First-principles data

[RPBE on r2SCAN+rVV10 geometries] a shorted capacitor of wurtzite Al0.67Sc0.33N (0001) between Ir(111) electrodes, 8 cation planes thick, ordered alloy with zigzag chains of the rarer cation, fcc Ir strained to fit the film, abrupt single-domain model, polarized from bottom to top, with one N moved from the film's outermost layer into the electrode at the bottom interface, one per 55 Å², neutral cell (remark: not checked against measurements): energy cost of moving the N atom from the film into the electrode = 2.95 eV
[PBEsol with a finer k-mesh on r2SCAN+rVV10 geometries] IrAl(110)/w-AlN(0001)/IrAl(110) heterostructure under short-circuit boundary conditions, 8 cation planes thick, CsCl-type IrAl strained to fit the film, abrupt single-domain model, polarized from bottom to top, with one N moved from the film's outermost layer into the electrode at the bottom interface, one per 83 Å², neutral cell (remark: not checked against measurements; the electrode is strained by up to 5.8%; an electrode reconstructed; the defect may be spread over several sites): energy cost of moving the N atom from the film into the electrode = 2.83 eV
[r2SCAN+rVV10] short-circuited Ru(0001)/wurtzite Al0.67Sc0.33N(0001)/Ru(0001) capacitor, 8 cation planes thick, ordered alloy with zigzag chains of the rarer cation, hcp Ru strained to fit the film, abrupt single-domain model, polarized from bottom to top, with one N moved from the film's outermost layer into the electrode at the bottom interface, one per 83 Å², neutral cell (remark: not checked against measurements): energy cost of moving the N atom from the film into the electrode = 3.24 eV, Bader electron transfer from the defect to the bottom electrode atoms = 0.60, number of electrons accepted from the defect by the atoms of the top electrode itself, from Bader charge analysis = -0.01, Bader charge of the shifted N atom = -0.99 e, distance the moved N sits past the electrode's first metal plane = 0.74 angstrom
[LDA on r2SCAN+rVV10 geometries] parallel-plate capacitor of wurtzite-type Al0.67Sc0.33N(0001) with both Rh(111) plates grounded, 8 cation planes thick, ordered alloy with zigzag chains of the rarer cation, fcc Rh strained to fit the film, abrupt single-domain model, polarized from bottom to top, with one N moved from the film's outermost layer into the electrode at the top interface, one per 83 Å², neutral cell (remark: not checked against measurements): energy cost of moving the N atom from the film into the electrode = 2.17 eV